DFT-LDA predicts that ZrTiN2 in P-6m2 (+1.5% biaxial strain in the (0001) plane) has a volume of 11 A^3/atom.